{"formula": "TlYTe2", "sg": "R-3m", "xc": "r2SCAN+rVV10", "m_e* in the ab plane [mₑ]": 0.42, "m_e* along c [mₑ]": 5.4}
{"formula": "CsK3In2Cl6", "sg": "C2/m", "xc": "r2SCAN+rVV10", "m_e*[010] [mₑ]": 0.63, "effective electron mass at 29° to the ab-plane normal [mₑ]": 1.2, "m_e* at 7° from [10−1] [mₑ]": 1.7}
{"formula": "CsAgScCl5", "sg": "C2/c", "xc": "r2SCAN+rVV10", "effective electron mass at 3° to the ab-plane normal [mₑ]": 0.86, "electron effective mass at 3° from the a axis [mₑ]": 2.4, "m_e*[010] [mₑ]": 2.8}
{"formula": "VCr2CeO6", "sg": "R3", "xc": "r2SCAN+U", "m_e* in the ab plane [mₑ]": 15, "m_e* along c [mₑ]": 11}
{"formula": "Hf2Pd2AlSb", "sg": "I-42d", "xc": "DFT-r2SCAN", "m_e* in the ab plane [mₑ]": 0.47, "m_e* along c [mₑ]": 1.0}
{"formula": "AlNa2KH6", "sg": "R3", "xc": "DFT-r2SCAN", "m_e* in the ab plane [mₑ]": 0.56, "m_e* along c [mₑ]": 0.43}
{"formula": "VYSe4", "sg": "P-1", "xc": "r2SCAN+rVV10", "m_e*[010] [mₑ]": 1.0, "effective mass of conduction electrons along a direction inclined 3° to the reciprocal lattice vector a* [mₑ]": 2.7}
{"formula": "C24H14F12N4O8Rh2", "sg": "P-1", "xc": "r2SCAN+rVV10", "electron effective mass along [101] [mₑ]": 0.56, "m_e* at 22° from [10−1] [mₑ]": 28}